First-principles data

Q: What does DFT (r2SCAN) give for Cs4SiS4 (#137)?
A: The net moment is 0.0 μB/atom.

Q: What does DFT (r2SCAN) give for Co2As (cobalt arsenide) (#38)?
A: The net moment is 0.0 μB/atom.

Q: What does HSEsol give for ordered ZnTe0.5Se0.5 (#115)?
A: The net moment is 0.0 μB/atom.

Task: estimate the DFT (r2SCAN) result for Zr5S2 (C2/c).
Answer: net moment 0.0 μB/atom

Q: What does DFT (r2SCAN) give for Nb3Fe3Be2B (niobium iron beryllium boride) (#189)?
A: The net moment is 0.0 μB/atom.

Task: estimate the DFT (r2SCAN) result for NiIrO4 (nickel iridium oxide) (#65).
Answer: net moment 0.0 μB/atom

Q: What does hybrid DFT (HSE06) give for AgMnAs2O7 (P1)?
A: The net moment is 0.0 μB/atom.

Q: What does DFT (r2SCAN) give for Zr3Os4Ga8 intermetallic (#225)?
A: The net moment is 0.0 μB/atom.

Task: estimate the hybrid DFT (HSE06) result for AlAsO3 (#148).
Answer: net moment 0.0 μB/atom

Q: What does DFT (r2SCAN) give for KH2PO3S (#8)?
A: The net moment is 0.0 μB/atom.

Task: estimate the r²SCAN+rVV10 result for As2Cl (#12).
Answer: net moment 0.0 μB/atom

Task: estimate the r²SCAN+rVV10 result for CsLi2Bi intermetallic (#59).
Answer: net moment 0.0 μB/atom

Q: What does DFT (r2SCAN) give for ZnMn3O7 (zinc manganese oxide) (#148) (remark: the magnetic order is undecided)?
A: The net moment is 0.8 μB/atom.

Task: estimate the hybrid DFT (HSE06) result for In2Si2O7 (#12).
Answer: net moment 0.0 μB/atom

Task: estimate the DFT (r2SCAN) result for Si2BP (P-4m2).
Answer: net moment 0.0 μB/atom

Q: What does DFT (r2SCAN) give for AlBaGe5O2N7 (#1)?
A: The net moment is 0.0 μB/atom.

Task: estimate the DFT (r2SCAN) result for Ca3YNi8 intermetallic (#160) (remark: the magnetic order is undecided).
Answer: net moment 0.1 μB/atom

Q: What does DFT (r2SCAN) give for BaS2C2N2 (#15)?
A: The net moment is 0.0 μB/atom.

Task: estimate the DFT (r2SCAN) result for Mn2Fe3Al4 (C2/m) (remark: the magnetic order is undecided).
Answer: net moment 0.0 μB/atom

Task: estimate the r²SCAN+rVV10 result for ordered Mg0.75Zn0.25Te (#215).
Answer: net moment 0.0 μB/atom

Q: What does DFT (r2SCAN) give for Mg4Rh3Au (R-3m)?
A: The net moment is 0.0 μB/atom.

Q: What does r²SCAN+rVV10 give for Na3Ca3AlAs4 (sodium calcium aluminum arsenide) (#186)?
A: The net moment is 0.0 μB/atom.

Q: What does r²SCAN+rVV10 give for VTe2 (vanadium telluride) (#12) (remark: the magnetic order is undecided)?
A: The net moment is 0.4 μB/atom.

Task: estimate the DFT (r2SCAN) result for CuAl2Cr3S8 (copper aluminum chromium sulfide) (#160).
Answer: net moment 0.0 μB/atom

Task: estimate the DFT (r2SCAN) result for Co2ZnSi (cobalt zinc silicide) (#123).
Answer: net moment 0.0 μB/atom

Q: What does DFT (r2SCAN) give for CaMgTe2 (R-3m)?
A: The net moment is 0.0 μB/atom.

Task: estimate the DFT (r2SCAN) result for Li4B2O5 (#15).
Answer: net moment 0.0 μB/atom

Q: What does rev-vdW-DF2 give for C2Cl4F2 (C2/m)?
A: The net moment is 0.0 μB/atom.

Q: What does DFT (r2SCAN) give for Rb2KCO3F (#5)?
A: The net moment is 0.0 μB/atom.

Task: estimate the r²SCAN+rVV10 result for MgHg4Te5 (I-4m2).
Answer: net moment 0.0 μB/atom

Q: What does DFT (r2SCAN) give for Mn5FeCo4 intermetallic (#123) (remark: the magnetic order is undecided)?
A: The net moment is 1.8 μB/atom.

Q: What does DFT (r2SCAN) give for Ba5IrAu2 intermetallic (#15)?
A: The net moment is 0.0 μB/atom.